Simulation summary

| crystal | case | method | remark | result |
|---|---|---|---|---|
| Pca2₁ ZrO2 with 18.8% Sn on the cation sites | unstressed, one Zr26Sn6O64 special quasi-random structure, single-domain, long axis labelled 1, positive 3 along the polarization relative to the fluorite parent phase | r2SCAN | not checked against measurements | piezoelectric coefficient e33 -2.44 C/m²; piezoelectric coefficient e31 -3.95 C/m²; piezoelectric coefficient e32 -2.42 C/m²; piezoelectric coefficient e15 -0.60 C/m²; piezoelectric coefficient e24 0.46 C/m² |
| wurtzite Zn0.67Mg0.33O:Al with 12.5% cation-site substitution and 6.25% of cation sites vacant for charge compensation | cell and ions relaxed to zero stress, one Zn23Mg16Al6O48 SQS cell, single ferroelectric domain | HSE06 | not checked against measurements | piezoelectric coefficient e33 1.47 C/m²; piezoelectric coefficient e31 -0.55 C/m²; piezoelectric coefficient e15 -0.39 C/m²; effective piezoelectric stress coefficient e31,f of a clamped film -1.33 C/m² |
| Pca2₁ ZrO2 with 12.5% Ti on the cation sites | (111) layer strained biaxially by +2%, random alloy modelled by a single Zr28Ti4O64 SQS, no domain walls, long axis as 1 and polarization direction as 3, fluorite taken as the nonpolar reference | r2SCAN | not checked against measurements; the polar phase is strongly distorted | piezoelectric coefficient e33 -2.80 C/m²; piezoelectric coefficient e31 -4.25 C/m²; piezoelectric coefficient e32 -2.94 C/m²; piezoelectric coefficient e15 -0.45 C/m²; piezoelectric coefficient e24 0.77 C/m² |
| polar orthorhombic (Pca21) Hf0.5Zr0.5O2 | (001) film at 0% biaxial strain, one quasi-random Hf16Zr16O64 cell, single domain, axis 1 the long one and 3 along the polarization as counted from fluorite | r2SCAN | not checked against measurements | piezoelectric coefficient e33 -1.38 C/m²; piezoelectric coefficient e31 -1.87 C/m²; piezoelectric coefficient e32 -1.66 C/m²; piezoelectric coefficient e15 -0.30 C/m²; piezoelectric coefficient e24 0.68 C/m² |
| Zn-Zr co-doped wurtzite AlN with 8.33% Zn and 8.33% Zr on the cation sites | (0001) monodomain film, in-plane biaxial strain +1%, a single quasi-random Al40Zn4Zr4N48 configuration | r2SCAN | not checked against measurements | piezoelectric coefficient e33 1.91 C/m²; piezoelectric coefficient e31 -0.57 C/m²; piezoelectric coefficient e15 -0.24 C/m²; effective piezoelectric stress coefficient e31,f of a clamped film -1.28 C/m² |
| HfO2 (polar orthorhombic, Pca2_1) co-doped with Al on 3.12% and Gd on 3.12% of cation sites, with charge-compensating vacancies on 1.56% of the O sublattice | unstressed, one Hf30AlGdO63 special quasi-random structure, single-domain, long axis labelled 1, positive 3 along the polarization relative to the fluorite parent phase | r2SCAN | not checked against measurements | piezoelectric coefficient e33 -1.35 C/m²; piezoelectric coefficient e31 -1.98 C/m²; piezoelectric coefficient e32 -1.40 C/m²; piezoelectric coefficient e15 -0.30 C/m²; piezoelectric coefficient e24 0.66 C/m² |
| Ca-Zr co-doped wurtzite AlN with 8.33% Ca and 8.33% Zr on the cation sites | (0001) monodomain film, in-plane biaxial strain +1%, a single quasi-random Al40Ca4Zr4N48 configuration | r2SCAN | not checked against measurements | piezoelectric coefficient e33 1.92 C/m²; piezoelectric coefficient e31 -0.57 C/m²; piezoelectric coefficient e15 -0.27 C/m²; effective piezoelectric stress coefficient e31,f of a clamped film -1.38 C/m² |
| wurtzite-structure Al0.67Sc0.33N with 8.33% of its cation sites occupied by La | (0001) monodomain film, in-plane biaxial strain -1%, a single quasi-random Al28Sc16La4N48 configuration | LDA | not checked against measurements | piezoelectric coefficient e33 2.43 C/m²; piezoelectric coefficient e31 -0.68 C/m²; piezoelectric coefficient e15 -0.55 C/m²; effective piezoelectric stress coefficient e31,f of a clamped film -2.09 C/m² |
| polar orthorhombic ZrO2 doped with 6.25% Al (cation-site basis) with both compensating (1.56%) and uncompensated (3.12%) vacancies on the O sites | unstressed, one Zr30Al2O61 special quasi-random structure, single-domain, long axis labelled 1, positive 3 along the polarization relative to the fluorite parent phase | PBEsol | not checked against measurements | piezoelectric coefficient e33 -1.15 C/m²; piezoelectric coefficient e31 -0.56 C/m²; piezoelectric coefficient e32 -1.22 C/m²; piezoelectric coefficient e15 -0.08 C/m²; piezoelectric coefficient e24 1.05 C/m² |
| polar Pca2₁ phase of HfO2 with 6.25 cat.% Ba and compensating vacancies on 3.12% of O sites | (001) layer strained biaxially by +2%, random alloy modelled by a single Hf30Ba2O62 SQS, no domain walls, long axis as 1 and polarization direction as 3, fluorite taken as the nonpolar reference | r2SCAN | not checked against measurements | piezoelectric coefficient e33 -2.21 C/m²; piezoelectric coefficient e31 -3.87 C/m²; piezoelectric coefficient e32 -2.64 C/m²; piezoelectric coefficient e15 -1.03 C/m²; piezoelectric coefficient e24 -0.03 C/m² |
| Zn-Ti co-doped wurtzite GaN with 8.33% Zn and 8.33% Ti on the cation sites | (0001) monodomain film, in-plane biaxial strain 0%, a single quasi-random Ga40Zn4Ti4N48 configuration | r2SCAN+rVV10 | not checked against measurements | piezoelectric coefficient e33 0.90 C/m²; piezoelectric coefficient e31 -0.43 C/m²; piezoelectric coefficient e15 -0.26 C/m²; effective piezoelectric stress coefficient e31,f of a clamped film -0.70 C/m² |
| wurtzite-structure GaN with 16.7% of its cation sites occupied by Lu | (0001) monodomain film, in-plane biaxial strain 0%, a single quasi-random Ga40Lu8N48 configuration | PBEsol | not checked against measurements | piezoelectric coefficient e33 1.21 C/m²; piezoelectric coefficient e31 -0.50 C/m²; piezoelectric coefficient e15 -0.29 C/m²; effective piezoelectric stress coefficient e31,f of a clamped film -0.97 C/m² |
| polar Pca2₁ phase of Hf0.5Zr0.5O2 with 9.38 cat.% Be and compensating vacancies on 4.69% of O sites | unstressed, one Zr15Hf14Be3O61 special quasi-random structure, single-domain, long axis labelled 1, positive 3 along the polarization relative to the fluorite parent phase | LDA | not checked against measurements | piezoelectric coefficient e33 -0.81 C/m²; piezoelectric coefficient e31 -0.67 C/m²; piezoelectric coefficient e32 -0.85 C/m²; piezoelectric coefficient e15 0.00 C/m²; piezoelectric coefficient e24 0.50 C/m² |
| polar orthorhombic (Pca21) ZrO2 with Gd on 3.12% of the cation sites and Ta on 3.12% of the cation sites | stress-free, one quasi-random Zr30GdTaO64 cell, single domain, axis 1 the long one and 3 along the polarization as counted from fluorite | r2SCAN+rVV10 | not checked against measurements | piezoelectric coefficient e33 -1.73 C/m²; piezoelectric coefficient e31 -1.81 C/m²; piezoelectric coefficient e32 -1.92 C/m²; piezoelectric coefficient e15 -0.26 C/m²; piezoelectric coefficient e24 0.75 C/m² |
| hexagonal wurtzite Al0.67Sc0.33N with a cation-site Hf fraction of 4.17% and an anion-site C fraction of 4.17% | cell and ions relaxed to zero stress, one Al30Sc16Hf2C2N46 SQS cell, single ferroelectric domain | PBEsol | not checked against measurements | piezoelectric coefficient e33 3.10 C/m²; piezoelectric coefficient e31 -0.80 C/m²; piezoelectric coefficient e15 -0.20 C/m²; effective piezoelectric stress coefficient e31,f of a clamped film -3.24 C/m² |
| wurtzite Al0.67Sc0.33N in which Be replaces 12.5% of the cations and 4.17% of the N sites are left vacant for charge compensation | cell and ions relaxed to zero stress, one Al26Sc16Be6N46 SQS cell, single ferroelectric domain | PBEsol | not checked against measurements | piezoelectric coefficient e33 3.01 C/m²; piezoelectric coefficient e31 -0.58 C/m²; piezoelectric coefficient e15 -0.16 C/m²; effective piezoelectric stress coefficient e31,f of a clamped film -2.89 C/m² |